Simulation summary

## rhombohedral GaGeSe (R-3m, #166)
r2SCAN+rVV10 and r2SCAN results
strongest infrared line: 199 cm-1
strongest infrared line's intensity: 316 km/mol
total infrared intensity: 352 km/mol
highest polar longitudinal frequency: 286 cm-1

## tetragonal TiPrNaO4 (P4/nmm, #129)
r²SCAN results
strongest infrared line: 326 cm-1
strongest infrared line's intensity: 2568 km/mol
total infrared intensity: 7291 km/mol
highest polar longitudinal frequency: 916 cm-1

## rhombohedral Co2MgF6 (R3, #146)
r2SCAN+U and PBEsol+U results
strongest infrared line: 395 cm-1
strongest infrared line's intensity: 683 km/mol
total infrared intensity: 2119 km/mol
highest polar longitudinal frequency: 552 cm-1

## InGaTeO6 (P-31c)
r²SCAN results
strongest infrared line: 519 cm-1
strongest infrared line's intensity: 1921 km/mol
total infrared intensity: 6132 km/mol
highest polar longitudinal frequency: 754 cm-1

## monoclinic Sr6Te5Se (C2/m, #12)
r2SCAN+rVV10 and r2SCAN results
strongest infrared line: 123 cm-1
strongest infrared line's intensity: 362 km/mol
total infrared intensity: 1966 km/mol
highest polar longitudinal frequency: 174 cm-1

## Li4SrP2 (R-3m)
r²SCAN results
strongest infrared line: 276 cm-1
strongest infrared line's intensity: 1343 km/mol
total infrared intensity: 3137 km/mol
highest polar longitudinal frequency: 475 cm-1

## orthorhombic YAsTe (Pnma, #62)
r2SCAN+rVV10 and r2SCAN results
strongest infrared line: 158 cm-1
strongest infrared line's intensity: 205 km/mol
total infrared intensity: 692 km/mol
highest polar longitudinal frequency: 204 cm-1

## schaurteite (Ca3Ge(SO4)2(OH)6·3H2O)
r²SCAN results
strongest infrared line: 3558 cm-1
strongest infrared line's intensity: 5660 km/mol
total infrared intensity: 25556 km/mol
highest polar longitudinal frequency: 3623 cm-1

## orthorhombic MgSiO3 (Pbcn, #60)
r²SCAN results
strongest infrared line: 951 cm-1
strongest infrared line's intensity: 433 km/mol
total infrared intensity: 3406 km/mol
highest polar longitudinal frequency: 1148 cm-1

## triclinic GaPSeS3 (P1, #1)
r²SCAN results
strongest infrared line: 537 cm-1
strongest infrared line's intensity: 449 km/mol
total infrared intensity: 2108 km/mol
highest polar longitudinal frequency: 566 cm-1

## triclinic AlRbAs2O7 (P-1, #2)
r²SCAN results
strongest infrared line: 911 cm-1
strongest infrared line's intensity: 951 km/mol
total infrared intensity: 6419 km/mol
highest polar longitudinal frequency: 998 cm-1

## monoclinic AgPO3 (P2_1/c, #14)
r²SCAN results
strongest infrared line: 907 cm-1
strongest infrared line's intensity: 565 km/mol
total infrared intensity: 3059 km/mol
highest polar longitudinal frequency: 1269 cm-1